Simulation summary

Task: estimate the WC result for Ag2In [Cmcm] (-0.75% biaxial strain in the (001) plane).
Answer: D(E) averaged from about 0.2 eV below to about 0.2 eV above EF 0.281 states/eV per atom

Task: estimate the r2SCAN-L result for Nb3Zn2In [P4/mmm, tetragonal] (with the lattice vectors of Hf3Zn2In).
Answer: D(E) averaged from about 0.2 eV below to about 0.2 eV above EF 0.564 states/eV per atom

Task: estimate the GGA-PBEsol result for L12 Pt3In [Pm-3m] (+1.6% biaxial strain in the (111) plane).
Answer: D(E) averaged from about 0.2 eV below to about 0.2 eV above EF 0.750 states/eV per atom, average Fermi velocity 3.912 10⁵ m/s, total energy per atom referenced to zero strain 8.445 meV/atom and mean in-plane normal stress in the tension-positive convention 5.097 GPa

Task: estimate the optB88-vdW result for TiSb2 [I4/mmm, tetragonal].
Answer: D(E) averaged from about 0.2 eV below to about 0.2 eV above EF 0.694 states/eV per atom, average Fermi velocity 4.880 10⁵ m/s, intraband plasma frequency ωp (isotropic average) 5.168 eV, ab-plane unscreened plasma frequency 5.264 eV, c-axis unscreened plasma energy 4.970 eV and direction-averaged ρλ 11.52 10⁻¹⁶ Ω m²

Task: estimate the GGA-PBEsol result for ScSbFe2O6 [R3, rhombohedral] (with the lattice vectors of ScSbNi2O6).
Answer: D(E) averaged from about 0.2 eV below to about 0.2 eV above EF 0.567 states/eV per atom, spin polarisation near the Fermi level -99.97 % and maximum site-projected spin moment 3.451 Bohr magnetons

Task: estimate the LAK result for FeAlGe [P4/nmm, tetragonal] (strained +4.5% in shear between [110] and [001]).
Answer: D(E) averaged from about 0.2 eV below to about 0.2 eV above EF 0.482 states/eV per atom

Q: What does HSE give for YZn2GaAl [Imm2, orthorhombic]?
A: The D(E) averaged from about 0.2 eV below to about 0.2 eV above EF is 0.171 states/eV per atom.

Task: estimate the AM05 result for In3Ge2Bi2 [C2/m, monoclinic].
Answer: D(E) averaged from about 0.2 eV below to about 0.2 eV above EF 0.396 states/eV per atom